DFT results

crystal; system; method; remark; core-level O 1s binding-energy shift (relative to its element's mean in the defect-free film) [eV]
a-InGaZnO4 model prepared by cooling at 270 K/ps; "O atom (of a hydroxyl; neighbours Zn at 2.05 Å (which has 4 O), Ga at 2.06 Å (5 O), In at 2.59 Å (6 O); H at 0.976 Å; 0.98 Å from the defect) at interstitial H (charge +1; as a hydroxyl; nearest metals Ga at 2.4 Å, Zn at 2.5 Å, Zn at 2.6 Å, In at 2.9 Å and Zn at 2.9 Å)"; LAK ΔSCF on r2SCAN geometries; "a learned potential made the glass; includes a lasting rearrangement of the glass; without the cell's charged background, about 0.2 eV higher per unit of positive charge"; 1.91